DFT-PBEsol predicts that a random distribution of aluminum vacancies in orthorhombic Ni5Al3 (space group Cmmm) (defect concentration 17% on the Al sublattice, 6.2 per 100 sites overall, FM starting configuration) has a smallest nearest-neighbour separation between aluminum atoms of 2.67 Å, a minimum interatomic distance r_min for Al-Ni pairs of 2.29 Å and a smallest nearest-neighbour separation between nickel atoms of 2.31 Å.